formula & case & theory & remark & Ru 3d5/2 binding energy shift relative to the substrate peak [eV] \\
\hline
clean (110) surface of RuAl & surface Ru atom (bonded to H, 6 Al and 4 Ru; level with the adsorbate-free surface's top heavy atom; one of 2 alike) beside reacted AsH3 (split into AsH (on Al and Ru) and 2 × H (on Ru)), coverage = 1.00/nm2 & PBEsol ΔSCF on r2SCAN+rVV10 geometries & its lab check passed, but had no case like this; other products may be lower & -0.03 \\